amorphous Al<sub>2</sub>O<sub>3</sub> film surface with an areal OH density of 7.2/nm², Mo(CO)6 adsorbed on a full inhibitor layer of butylphosphonic acid (bound by BuPO3H2 + OH* → PC4H10O3* + H2O; 5.4 per nm²), supercell area of 1.11 nm²
functional: HSE06-D3(BJ)//r²SCAN+rVV10
remark: not checked against measurements; one patch of a glass that a learned potential made; the reference layer relaxed to a lower form; the slab has a lower form
molecular adsorption energy (negative if bound): -0.49 eV

a-Si<sub>3</sub>N<sub>4</sub> with 4.3 NH<sub>2</sub>/nm² and 4.3 NH/nm², bis(ethylbenzene)molybdenum adsorbed on a full inhibitor layer of acetylacetone (enol) (bound by Hacac + NH2* → C5H7O2* + NH3; 3.4 per nm²), supercell area of 1.16 nm²
functional: HSE06-D3(BJ)//r²SCAN+rVV10
remark: not checked against measurements; one patch of a glass that a learned potential made; the slab has a lower form
molecular adsorption energy (negative if bound): -0.83 eV

bare W(110), HfI4 adsorbed on a full inhibitor layer of (dimethylamino)trimethylsilane (bound by SiMe3(NMe2) → SiC5H14N* + ½ H2; 2.0 per nm²), less one molecule per cell,, 1.48 nm² cell
functional: rev-vdW-DF2//r²SCAN+rVV10
remark: not checked against measurements
molecular adsorption energy (negative if bound): -4.31 eV

amorphous SiO2 with 4.1 OH per nm², bis(tert-butylimido)bis(dimethylamido)molybdenum adsorbed on a full inhibitor layer of (dimethylamino)trimethylsilane (bound by SiMe3(NMe2) + H* → SiC3H9* + C2H7N; 2.8 per nm²), less one molecule per cell,, 1.45 nm² cell
functional: HSE06-D3(BJ)//r²SCAN+rVV10
remark: not checked against measurements; one patch of a glass that a learned potential made; the slab has a lower form
molecular adsorption energy (negative if bound): -0.84 eV

amorphous HfO<sub>2</sub> film surface with an areal OH density of 6.7/nm², HfCl4 adsorbed on a full inhibitor layer of hexanethiol (bound by HexSH + OH* → C6H13S* + H2O; 4.2 per nm²), less one molecule per cell,, supercell area of 1.19 nm²
functional: rev-vdW-DF2//r²SCAN+rVV10
remark: not checked against measurements; includes a rearrangement of the surface; one patch of a glass that a learned potential made
molecular adsorption energy (negative if bound): -1.48 eV

bare (0001) face of ruthenium, tricarbonyl(trimethylenemethane)ruthenium adsorbed on a full inhibitor layer of methanethiol (bound by MeSH → CH3S* + ½ H2; 6.3 per nm²), less one molecule per cell,, supercell area of 1.57 nm²
functional: rev-vdW-DF2//r²SCAN+rVV10
remark: not checked against measurements
molecular adsorption energy (negative if bound): -0.49 eV

bare (111) face of copper, HCOOH adsorbed, supercell area of 0.88 nm²
functional: rev-vdW-DF2//r²SCAN+rVV10
remark: this method missed its lab check on desorption
molecular adsorption energy (negative if bound): -0.40 eV

bare TiN(100), bis(cyclopentadienyl)dihydridomolybdenum adsorbed on a full inhibitor layer of acetic acid (bound by AcOH → C2H3O2* + ½ H2; 5.6 per nm²), less one molecule per cell,, 1.78 nm² cell
functional: optB88-vdW//r²SCAN+rVV10
remark: not checked against measurements
molecular adsorption energy (negative if bound): -1.31 eV